Simulation summary

Q: What does rev-vdW-DF2 give for Ni in place of one Al atom 4.2 Å below the Al/Ni-terminated NiAl(110) surface?
A: The height of Ni above the clean surface's top atoms is -4.20 Å, the displacement of Ni from the lattice site is 0.03 Å, the distance from Ni to the nearest Ni is 2.51 Å, the distance from Ni to the nearest Al is 2.78 Å, the Bader charge of Ni is -0.23 e and the largest displacement of a host atom is 0.09 Å.

Q: What does rev-vdW-DF2 give for Ta(HI)NI$_{2}$(ads) on nitrogen-terminated ε-TaN(10-11) (remark: some starts fell apart, so it may be short-lived)?
A: The net Bader charge on the adsorbate is -0.75 e, the work function change on adsorption (one adsorbate per 1.12 nm²) is -0.82 eV and the highest harmonic wavenumber of the adsorbate is 1846 cm-1.

Task: estimate the PBEsol ΔSCF on r²SCAN+rVV10 geometries result for an F atom (bonded to Ti; accepting 2 H bonds from O; one of 2 alike) of intact adsorbed TiF4 on hydroxylated α-Al2O3(0001), with 15.3 bridging OH per nm² (coverage 0.73 per nm²) (remark: its lab check passed, but had no case like this).
Answer: core-level F 1s binding energy (from the vacuum level of the adsorbate-free surface, calibrated to one measured line) 689.09 eV

Q: What does PBE0-D3(BJ)//ωB97X-D3(BJ) give for the gas-phase dissociative ionization e⁻ + La(OMe)3 → La(OMe)2 + OCH3⁺ (rearranged) + 2 e⁻ (remark: not checked against measurements)?
A: The thermochemical threshold energy at 0 K is 11.75 eV.

Task: estimate the HSE06 result for N on O's site in rutile SnO2 [P42/mnm] (charge +2, spin 1/2, about C1 symmetry, nucleus: Sn with 6 O at 1.99 to 2.29 Å, 3.3 Å from the atom with the most spin) (remark: this charge is never the stable one; the isotropic part lacks core polarization).
Answer: principal ¹¹⁹Sn hyperfine value (smallest in size) -68.1 MHz, principal ¹¹⁹Sn hyperfine value (middle in size) -69.6 MHz and principal ¹¹⁹Sn hyperfine value (largest in size) -103 MHz

Q: What does r²SCAN on r²SCAN+rVV10 geometries give for a free-standing (-101) slab of monoclinic (P21/c) HfO$_{2}$ with 8 cation layers (surface oxygen replaced by fluorine (2 F per O), 3 O exchanged per side per 35 Å²) (remark: not checked against measurements)?
A: The surface energy (mean of both faces, relative to the crystal and free HF and H2O at 0 K) is -1.03 J/m2, the energy relative to the bulk monoclinic (P21/c) phase and free HF and H2O at 0 K is -279.1 meV per cation, the energy change from the bare film (per O replaced by 2 F, taking up HF and giving off H2O, negative if favorable) is -1.910 eV and the magnitude of the difference between its faces' vacuum levels is 0.01 eV.

Task: estimate the HSE06 result for nitrogen in an interstitial position (N$_{\mathrm{i}}$) in HZO (HfZrO$_{4}$) [Pc, no. 7] (polar orthorhombic phase, Hf and Zr in alternate (001) planes, charge 0, spin 1/2, about C1 symmetry, nucleus: N with 1 O at 1.34 Å, 1 Hf at 2.11 Å and 2 Zr at 2.12 to 2.89 Å, part of the defect and with the most spin).
Answer: principal ¹⁴N hyperfine value (smallest in size) -10.5 MHz, principal ¹⁴N hyperfine value (middle in size) -13.4 MHz, principal ¹⁴N hyperfine value (largest in size) 100 MHz and core-polarization part of the isotropic ¹⁴N hyperfine coupling -37.3 MHz

Q: What does rev-vdW-DF2 give for the band of the antisymmetric C-H stretch of CH2 bonded to C and S (mixed with the antisymmetric C-H stretch of CH3 bonded to C; one mode per cell) at the reacting site after the step EtSH → SEt* + H* (EtSH dissociates at a bond to H) on clean Co(0001) (A$_{cell}$ = 0.8 nm²) (remark: such values missed their lab check in r2SCAN+rVV10; the product may have lower forms)?
A: The harmonic wavenumber is 3022 cm-1.

Task: estimate the r²SCAN+rVV10 result for a freestanding (001)-oriented film of TiO$_{2}$ in the α-PbO$_{2}$ structure (Pbcn, 10 cation layers thick) (Miller indices referred to a 4.5 × 5.5 × 4.9 Å cell, clean surface) (remark: not checked against measurements).
Answer: mean bond length in cation layer 1 (counted from the surface, mean of both faces) 1.877 Å, mean bond length in cation layer 2 (counted from the surface, mean of both faces) 1.936 Å, mean bond length in cation layer 3 (counted from the surface, mean of both faces) 1.938 Å, mean bond length in cation layer 4 (counted from the surface, mean of both faces) 1.941 Å and mean bond length in cation layer 5 (counted from the surface, mean of both faces) 1.940 Å

Task: estimate the r²SCAN+rVV10 result for vacancy-compensated antipolar Pbca-Hf$_{0.5}$Zr$_{0.5}$O$_{2}$ (6.25 cation% La, 3.12 cation% Ti, 1.56% of O sites vacant) (zero stress, one Zr$_{15}$Hf$_{14}$La$_{2}$TiO$_{63}$ special quasirandom structure (SQS)).
Answer: volume per cation site 33.79 Å³

Task: estimate the optB88-vdW//r²SCAN+rVV10 result for tetrakis(dimethylamido)hafnium adsorbed on a full inhibitor layer of butylphosphonic acid (bound by BuPO3H2 → PC4H10O3* + H*; 3.8 per nm²) on clean (001) surface of C54-TiSi$_{2}$ (slab cell with a surface area of 1.57 nm²) (remark: not checked against measurements; the slab has a lower form).
Answer: molecular adsorption energy (negative if bound) -1.14 eV

Task: estimate the r²SCAN+rVV10 result for the reaction AlEt3 → C6H14Al* + H* (by C-H scission; AlEt3 = triethylaluminium) on clean W(110) (slab cell with a surface area of 1.13 nm²) (remark: this method missed its lab check on barriers; a lower path may exist).
Answer: transition-state energy (relative to the separated reactants) -2.38 eV